Simulation summary

We ran a mean-field microkinetic model on RPBE//rev-vdW-DF2 (worse than guessing on published processes) on PtSi thermal ALD (PtF₆ → Si₃H₈ pulse sequence) on PtSi(011) (Si-terminated, b < a < c) (doses: 10 Pa for 2 s then 100 Pa for 10 s, with 5 s purges) (remark: this model missed its lab check; some by-products' volatility is assumed; saturation is unsure, as dense layers rebuild the surface; no growth of PtSi, with solid PtF4 favoured; that may be false, as this functional puts deposition too far uphill) and found that its net Pt growth per cycle (100 °C) is 0.00 atoms/nm² and its net Si growth per cycle (100 °C) is 0.00 atoms/nm².

When interstitial hydrogen just below the aluminum-terminated (110) surface of Al₃Ta (weakest-bound of 7 H_ads per cell (10.0 nm⁻²) taken to its lowest-energy H_sub site ≤ 2.15 Å deep, the rest remaining H_ads) is calculated with rev-vdW-DF2 (remark: this method missed its lab check on pure metals), the energy relative to H on the surface is 0.66 eV.

We ran RPBE//r²SCAN+rVV10 on the etch step *IrBr2 + *Br → IrBr3(g) (the Ir is an adatom, and takes Br from the terrace) on Ir(111) with a terrace Br density of 1.0 per nm² (1.02 nm² surface cell) (remark: not checked against measurements; the open-shell product is less sure; the product is barely a minimum) and found that its desorption energy of the gaseous product is 2.90 eV.

We ran RPBE//rev-vdW-DF2 on the H-transfer step from adsorbed CNH to the Ru(0001) surface, CNH* → CN* + H* and found that its activation barrier from the adsorbed reactant is 0.91 eV.

We ran ωB97M-V/C-PCM//B3LYP-D4 on hydrolysis of the Si–O bond in the SiO₂ cluster model Si(OH)₃-OSiH₃ by H2O in aqueous solution (model with 6 extra explicit waters, reacting associatively in pure water) (remark: this method missed its lab check) and found that its Gibbs energy of the reactant complex relative to the separated reactants (25 °C) is 7.5 kJ/mol, its Gibbs energy of the first intermediate relative to the separated reactants (adduct, 25 °C) is 82.5 kJ/mol, its Gibbs energy of the second intermediate relative to the separated reactants (adduct, 25 °C) is 71.4 kJ/mol and its Gibbs energy of the product complex relative to the separated reactants (25 °C) is 24.4 kJ/mol.

We ran LC-ωPBE-D3(BJ)/SMD//B3LYP-D4 on combined attack by HF(aq) and H₃O⁺(aq) on the SiON model cluster SiF₃-OSi(NH₂)₃ with rupture of the Si–O bond (associative route in 1 M pre-associated etchant with 3 extra explicit solvent waters) (remark: this method missed its lab check; the change with temperature is unreliable) and found that its log10 of the Eyring rate per bond in s⁻¹ (80 °C, 1 mol/L of preassociated etchant) is 6.6.

When an O atom (neighbours Ga at 1.82 Å (which has 4 O), In at 2.07 Å (5 O), In at 2.09 Å (6 O)) in amorphous mixed oxide of indium, gallium and zinc in the atomic proportions 3:1:1 (quenched, defect-free, sample ID 4, 1 eV broadening applied, energy calibrant: measured ZnO peak) is calculated with LAK with a full core hole on r²SCAN geometries (remark: not checked against measurements; a learned potential made the glass), the peak cross-section of the O K-edge absorption (1st of 4 peaks) is 1.02 Mb, the peak cross-section of the O K-edge absorption (2nd of 4 peaks) is 0.78 Mb, the peak cross-section of the O K-edge absorption (3rd of 4 peaks) is 0.63 Mb and the peak cross-section of the O K-edge absorption (4th of 4 peaks) is 0.40 Mb.

We ran ωB97M-V//ωB97X-D3(BJ) on the gas-phase dissociation TiCl(OMe)2⁺ → Ti(OMe)2 + Cl⁺ (remark: not checked against measurements) and found that its dissociation energy at 0 K is 10.36 eV.

When an ordered monolayer of the phosphonic acid C11H25O3P (R-PO(OH)2 → RPO3H* + ½ H2, R = undecyl) on bare Co(0001) (3.81 molecules per nm², 1 per cell) is calculated with rev-vdW-DF2 (remark: not checked against measurements), the reaction energy per molecule (from the uncoated surface and the gas, negative if favourable) is -2.47 eV, the reaction energy per area (from the uncoated surface and the gas, negative if favourable) is -9.4 eV/nm² and the work function of the uncoated surface is 5.22 eV.

We ran B2GP-PLYP-D3(BJ)//ωB97X-D3(BJ) on the gas-phase dissociative electron attachment e⁻ + ZrCl4(SMe2) → ZrCl4⁻ + Me2S (remark: not checked against measurements) and found that its thermochemical threshold energy at 0 K is -0.65 eV.

We ran HSE06 on r²SCAN geometries on an O atom (bonded to 3 In and 1 Zn; to 3 In without the defect; 3.63 Å from the defect) at an O vacancy holding one H (charge +1; as H on metal; the missing O was bonded to 3 In and 1 Zn; nearest metals Zn at 1.6 Å, In at 2.1 Å, In at 2.6 Å, Zn at 3.0 Å and In at 3.0 Å) in amorphous mixed oxide of indium, gallium and zinc in the atomic proportions 5:1:3 (remark: such values missed their lab check; a learned potential made the glass) and found that its quadrupole coupling C_Q of ¹⁷O is 3.68 MHz.

When interstitial O at the (011) twin boundary in C54 TiSi2 (one solute atom per 1.13 nm², with a the shortest axis and c the longest) is calculated with r2SCAN meta-GGA (remark: not checked against measurements), the Rice-Wang change in the work of separation per solute atom (negative if embrittling) (solute left where the cleavage finds it) is -2.76 eV, the change in the work of separation per area (solute left where the cleavage finds it) is -0.39 J/m² and the free-surface segregation energy from an interstitial site in bulk TiSi2 (negative if bound) (solute left where the cleavage finds it) is -3.55 eV.

When an In atom (bonded to 5 O; 2.72 Å from the defect) at interstitial H (charge -1; as H on metal; nearest metals Zn at 1.6 Å, Zn at 1.8 Å, In at 2.7 Å, Zn at 3.2 Å and Zn at 3.6 Å) in amorphous InGaZnO4 (cooled at 270 K/ps) is calculated with LAK on r²SCAN geometries (remark: such values missed their lab check, which had only other elements; a learned potential made the glass; the structure isn't a minimum in HSE06; usually not the lowest form at this charge), the quadrupole coupling C_Q of ¹¹⁵In is 182 MHz.

We ran transition-state theory on HSE06-D3(BJ)//r²SCAN+rVV10 on the reaction O-[C4H12NSi]* + Zr(NMe2)4 → O-Zr(NMe2)3* + [C4H12NSi]NMe2 (Zr(NMe2)4 = tetrakis(dimethylamido)zirconium) at a full inhibitor layer of bis(dimethylamino)dimethylsilane (bound by SiMe2(NMe2)2 + H* → SiC4H12N* + C2H7N; 2.1 per nm²) on a-SiO₂ (4.1 OH/nm²) (10 Pa gas pressure, 1.45 nm² cell) (remark: not checked against measurements; an unconfirmed saddle; one patch of a glass that a learned potential made; the slab has a lower form; with estimated vibrations) and found that its log10 of the rate constant of the reaction from the adsorbed state in s⁻¹ (250 °C) is -11.3.

We ran binary-encounter-Bethe (BEB) theory on Hartree-Fock orbitals with an ωB97M-V threshold on gaseous AsHPh (name: hydrido(phenyl)arsenic) (remark: not checked against measurements) and found that its electron-impact ionization rate coefficient (Maxwellian electrons, kT = 2 eV) is 7.4e-16 m³/s, its electron-impact ionization rate coefficient (Maxwellian electrons, kT = 3 eV) is 4.8e-15 m³/s, its electron-impact ionization rate coefficient (Maxwellian electrons, kT = 5 eV) is 2.7e-14 m³/s and its electron-impact ionization rate coefficient (Maxwellian electrons, kT = 10 eV) is 1.2e-13 m³/s.

When the gas-phase reaction CuCl(CNMe) → CuCl + CNMe (CNMe: methyl isocyanide) is calculated with a collision-limit estimate on ωB97M(2)//PBE0-D3(BJ) (remark: not checked against measurements), the log10 of an upper bound on the high-pressure rate constant in s⁻¹ (200 °C) is -9.0, the log10 of an upper bound on the high-pressure rate constant in s⁻¹ (300 °C) is -4.3 and the log10 of an upper bound on the high-pressure rate constant in s⁻¹ (400 °C) is -1.1.

When the Σ3 (111)[1-10] symmetric tilt grain boundary in rock-salt HfN is calculated with RPBE (remark: not checked against measurements), the work of separation is 4.27 J/m².

When the reaction cyclo[CH2CH2CH2CH2CH]* → cyclo[CH2CH2CH2CHCH]* + H* on Co/Si-terminated CoSi(100) is calculated with harmonic transition-state theory on RPBE//rev-vdW-DF2, the log10 of the forward rate constant in s⁻¹ (200 °C) is 7.9, the log10 of the forward rate constant in s⁻¹ (300 °C) is 8.9, the log10 of the forward rate constant in s⁻¹ (400 °C) is 9.5 and the log10 of the backward rate constant in s⁻¹ (300 °C, per site at unit coverages) is 7.8.

We ran PBEsol + Landauer transport on the twin boundary on (212) in C11b WSi₂ (remark: the same calculation in r2SCAN missed its lab check on pure metals' clean boundaries; sensitive to the cell, as the crystal has few channels) and found that its specific resistance is 14.3 fΩ m², its mean electron reflection probability is 68.6 % and its Landauer conductance per area is 0.04800 ×10¹⁵ S/m².

When thermal atomic layer deposition of Rh on Rh(211) using CpRh(CO)2 and H₂ (doses: 10 Pa for 2 s then 100 Pa for 10 s, with 5 s purges) is calculated with a mean-field microkinetic model on optB88-vdW//rev-vdW-DF2 (worse than guessing on published processes) (remark: this model missed its lab check; every site acts as a step edge in the model; the precursor already loosens a ligand as it lands; the model has no sink for the precursor's carbon, so any that stays limits growth; no growth of Rh; that may be false, as this functional puts deposition too far uphill), the net Rh growth per cycle (100 °C) is 0.0097 atoms/nm².

When interstitial N in C (Fd-3m) (in its lowest form at each charge) is calculated with DD-r²SCAN, the relaxation volume (charge 0) is 9.8 Å³, the slope of the formation energy with tensile biaxial strain in the (001) plane (charge 0, minimum over orientations) is -710 meV/%, the slope of the formation energy with tensile biaxial strain in the (001) plane (charge 0, maximum over orientations) is -120 meV/%, the slope of the formation energy with tensile strain under uniaxial stress along [110] (charge 0, minimum over orientations) is -352 meV/% and the slope of the formation energy with tensile strain under uniaxial stress along [110] (charge 0, maximum over orientations) is -49 meV/%.

We ran r2SCAN meta-GGA on Ga replacing Cd at the I_2 fault, (0001) plane, in cadmium monosulfide (CdS) (P6₃mc) (q = +1) and found that its Bader charge of Ga (on the site nearest the fault plane) is 1.34 e, its distance from Ga to its nearest atom (on the site nearest the fault plane) is 2.319 Å, its Bader charge of Ga (far from the fault) is 1.35 e and its distance from Ga to its nearest atom (far from the fault) is 2.319 Å.

We ran ωB97X-D3(BJ) on gaseous InMe(NiPr2)⁻ (singlet, anion of: (diisopropylamido)(methyl)indium) and found that its Hirshfeld charge on the In atom is -0.06 e, its Hirshfeld charge on the methyl ligand is -0.40 e and its Hirshfeld charge on the diisopropylamido ligand is -0.55 e.

When N on S's site in 2H-MoS2 (P63/mmc) (2H polytype, at the measured lattice, charge 0, C3v symmetry) is calculated with HSE06 hybrid DFT, the mean distance from N to 3 Mo neighbours (for the defect's N) is 1.996 Å.